Calculated properties

r2SCAN predicts that BeZnS2 [R3m] (-0.8% biaxial strain in the (0001) plane) has a volume of 16.8 Å³ per atom.
HSE06 gives Fe₅Ga [C2/m] a volume of 12.7 Å³ per atom.